Mg2Pt3Si (R-3m) by PBEsol => bulk modulus K 167 GPa
NiAl5 (P-3m1) by PBEsol => bulk modulus K 98 GPa
orthorhombic Pd3Sb2 (Ibam) by MACE-MPA-0 (machine-learned potential) => bulk modulus K 100 GPa
orthorhombic GaIn3P3Sb (Amm2) by HSE06 => bulk modulus K 65 GPa
TiVInC (P63mc) by MACE-MPA-0 (machine-learned potential) => bulk modulus K 155 GPa
monoclinic C2Ge3PbSi14 (Pm) by PET-MAD-S 1.6 (machine-learned potential) => bulk modulus K 85 GPa
triclinic Hg4SeTe4Zn (P1) by Stillinger-Weber (force field) => bulk modulus K 46 GPa
trigonal AgCoRu2 (P3m1) by r2SCAN => bulk modulus K 199 GPa
monoclinic BiGeSc4Te2 (P2/m) by PBEsol => bulk modulus K 70 GPa
monoclinic I4PbTl2 (C2/m) by PBEsol => bulk modulus K 10 GPa
trigonal HfIr9Nb2 (P-3m1) by SevenNet-0 (machine-learned potential) => bulk modulus K 295 GPa
tetragonal Al4MnRu5 (P4/mmm) by PBEsol => bulk modulus K 226 GPa
hexagonal InMgNi2 (P63/mmc) by PET-OMat-S (machine-learned potential) => bulk modulus K 101 GPa
tetragonal Co3TaTi2 (P4/mmm) by EAM (force field) (remark: doubtful: it relaxed to a cell whose proportions differ from the given one's by over 8%) => bulk modulus K 145 GPa
cubic CrGaV6 (Pm-3) by MACE-MPA-0 (machine-learned potential) => bulk modulus K 119 GPa
rhombohedral Al4Co2Ir (R-3m) by PET-OMat-S (machine-learned potential) => bulk modulus K 149 GPa
monoclinic AlGePSr2 (P21/m) by r2SCAN => bulk modulus K 39 GPa
cubic FNa3Te (Pm-3m) by LDA => bulk modulus K 38 GPa
Ti2TaW2Mo4 (C2/m) by EAM (force field) => bulk modulus K 221 GPa
Ba2Sr4N3H3 (C2/m) by HSE06 => bulk modulus K 38 GPa
orthorhombic Ag2SeSiTe2 (Cmc21) by MACE-MPA-0 (machine-learned potential) => bulk modulus K 37 GPa
cubic Fe3Mn5Nb8 (Pm-3m) by PBEsol => bulk modulus K 230 GPa
orthorhombic Al4BaGe4Sr (Cmmm) by PET-MAD-S 1.6 (machine-learned potential) (remark: doubtful: it relaxed to a cell whose proportions differ from the given one's by over 8%) => bulk modulus K 48 GPa
monoclinic As4Ga5InP2 (Pm) by PBEsol => bulk modulus K 71 GPa